Calculated properties

Within r²SCAN+rVV10, a ZrSe3(001) (P21/m)/MgSe2(110) (Pa-3) junction is found to have a work of separation of 0.30 J/m², a shortest distance across of 3.17 Å and an interface dipole of -0.31 eV.

a RuAs2(010) (Pnnm)/SiGe(110) (F-43m) junction was studied in r²SCAN+rVV10, where its work of separation equals 2.26 J/m², its shortest distance across equals 2.42 Å and its interface dipole equals -0.18 eV.

tin replacing germanium at the interface between NiGe(212) and Ge(001) (1.55×10¹⁴ per cm²) was studied in HSE06 (remark: the contact is strongly strained; an idealized interface; the same calculation in r2SCAN failed its lab check), where its energy relative to the main interface site (in place of Ge, in the interior of Ge) equals 0.41 eV, its energy relative to the main interface site (in place of Ge, in the third atomic layer of Ge) equals 0.13 eV, its energy relative to the main interface site (in place of Ge, in the second atomic layer of Ge) equals 0.02 eV, its energy relative to the main interface site (in place of Ge, in the first atomic layer of Ge) equals 0.00 eV and its energy relative to the main interface site (in place of Ge, in the interior of NiGe) equals 0.36 eV.

Within r²SCAN+rVV10, a CaF2(110) (Fm-3m)/Pd(110) (Fm-3m) junction (remark: this method missed its lab check) is found to have an electronic permittivity of the film along the normal of 2.21.

InP(110) (F-43m)/Cu2CdGeTe4(001) (I-42m) was studied in r²SCAN+rVV10 with HSE06 band edges, where its valence offset (film less substrate) equals -0.89 eV and its conduction offset (film less substrate) equals -0.03 eV.

Within r²SCAN+rVV10, the Mg(0001)/Zr-terminated 211 MAX-type Zr2SnC(0001) interface is found to have a work of separation of 2.46 J/m², a work of adhesion (at most twice the metal's surface energy) of 1.33 J/m², a contact angle of 0 degrees and a spacing of 2.65 Å.

amorphous SiO2/largely crystalline HfO2 with an oxide layer of 10.9×10¹⁴ cations/cm², of which 50% are Ca and 50% are Ce was studied in r²SCAN with HSE06's opening (remark: a learned potential made the glass; this method failed its lab check), where its computed slab gap equals 2.714 eV.

Within HSE06 with spin–orbit coupling, the InxAl1−xAs (x = 0.4375)/AlxGa1−xAs (x = 0.125) interface, strained to AlAs0.875Sb0.125 (001) is found to have an electron barrier from the first layer into the second of -0.183 eV, a hole barrier from the first layer into the second of -0.206 eV, a computed first layer's gap of 1.643 eV and a computed second layer's gap of 1.254 eV.

a-Hf0.8Ca0.2O1.8 on top of 4H-SiC was studied in r2SCAN (remark: a learned potential made the glass), where its insulator density equals 7.705 g/cm³ and its insulator's optical permittivity equals 3.815.

Within r²SCAN+rVV10, Pm-3m Sr3SnO(110) on F-43m ZnSe(110) (remark: this method failed a lab check: work of separation) is found to have a work of separation of 1.12 J/m².

Within r²SCAN with HSE06 band edges, LaTe on Ga2AsP(001) (remark: this method failed its lab check) is found to have an electron barrier of 0.90 eV and a hole barrier of 0.91 eV.

the InxAl1−xAs (x = 0.125)/AlAs1−xPx (x = 0.4375) interface, strained to GaAs (001) was studied in HSE06 with spin–orbit coupling, where its electron barrier from the first layer into the second equals -0.242 eV, its hole barrier from the first layer into the second equals 0.287 eV, its computed first layer's gap equals 1.869 eV and its computed second layer's gap equals 1.914 eV.